Cu2PdF8 in P21/c by DFT-r2SCAN → energy separation to the next valence band of the same spin 0.00 eV
cubic AgNaCs2F6 in Fm-3m by DFT-r2SCAN → energy separation to the next valence band of the same spin 0.00 eV
monoclinic MnKHP3O10 in C2/c by r²SCAN+U → energy separation to the next valence band of the same spin 0.10 eV
monoclinic Pd2MnZn2O8 in C2/m by DFT-r2SCAN → energy separation to the next valence band of the same spin 0.01 eV
CeNpBr6 in C2/m by r²SCAN+rVV10 → energy separation to the next valence band of the same spin 0.21 eV
Rb3Mn2GeBr9 in P-3m1 by r²SCAN+U+rVV10 → energy separation to the next valence band of the same spin 0.79 eV
orthorhombic SrFeO3 (strontium ferrate(IV)) in C222_1 by r²SCAN+U → energy separation to the next valence band of the same spin 0.39 eV
monoclinic AgCa5O6 in C2/m by DFT-r2SCAN → energy separation to the next valence band of the same spin 0.15 eV
tetragonal CoNa2KO4 in I-42m by r²SCAN+U → energy separation to the next valence band of the same spin 0.00 eV
tetragonal Cr2CaSr4O6S2 in P-4m2 by DFT-r2SCAN → energy separation to the next valence band of the same spin 0.00 eV
tetragonal FeSrK2O4 in I-4 by r²SCAN+U → energy separation to the next valence band of the same spin 0.00 eV
monoclinic OsScLi4O6 in C2 by DFT-r2SCAN → energy separation to the next valence band of the same spin 0.07 eV
SrMn3O(PO4)3 in P21/m by r²SCAN+U → energy separation to the next valence band of the same spin 0.11 eV
Ba4InIrO8 in Cmmm by DFT-r2SCAN → energy separation to the next valence band of the same spin 0.36 eV
rhombohedral GdKS2 in R-3m by r²SCAN+rVV10 → energy separation to the next valence band of the same spin 0.00 eV
perovskite manganese metastannate in Pnma by r²SCAN+U → energy separation to the next valence band of the same spin 0.03 eV
triclinic C32H28Br2CuN4 in P-1 by r²SCAN+rVV10 → energy separation to the next valence band of the same spin 0.30 eV, energy distance to the opposite-spin VBM 0.29 eV
monoclinic Pu2CeCs3Te6 in C2/m by r²SCAN+rVV10 → energy separation to the next valence band of the same spin 0.13 eV, energy distance to the opposite-spin VBM 0.83 eV
monoclinic NpY2K2S6 in C2/m by r²SCAN+rVV10 → energy separation to the next valence band of the same spin 0.00 eV
trigonal PuYRbCl6 in P-31c by r²SCAN+rVV10 → energy separation to the next valence band of the same spin 0.00 eV
trigonal MoKCsBr6 in P312 by r²SCAN+U+rVV10 → energy separation to the next valence band of the same spin 0.00 eV
orthorhombic ULiRbSe3 in Cmcm by r²SCAN+rVV10 → energy separation to the next valence band of the same spin 0.00 eV
monoclinic CoBiF5 in C2/c by r²SCAN+U → energy separation to the next valence band of the same spin 0.00 eV
trigonal VInCsBr6 in P312 by r²SCAN+U+rVV10 → energy separation to the next valence band of the same spin 0.02 eV
monoclinic OsHgBr6 in C2/c by r²SCAN+rVV10 → energy separation to the next valence band of the same spin 0.00 eV
rhombohedral PaPm3Cs3S8 in R-3m by r²SCAN+rVV10 → energy separation to the next valence band of the same spin 2.17 eV, energy distance to the opposite-spin VBM 2.23 eV
monoclinic MnSrTlBr5 in C2/c by r²SCAN+U+rVV10 → energy separation to the next valence band of the same spin 0.11 eV
Na6MnTe4 in P63mc by r²SCAN+rVV10 → energy separation to the next valence band of the same spin 0.05 eV
tetragonal CoBaCl4 in I4_1/amd by r²SCAN+U+rVV10 → energy separation to the next valence band of the same spin 0.00 eV
rhombohedral NiPSe3 (nickel phosphorus triselenide) in R-3 by r²SCAN+rVV10 → energy separation to the next valence band of the same spin 0.01 eV
Cs2LaPuO6 in Fm-3m by DFT-r2SCAN → energy separation to the next valence band of the same spin 0.00 eV
RbMnScTe3 in Cmcm by r²SCAN+rVV10 → energy separation to the next valence band of the same spin 0.07 eV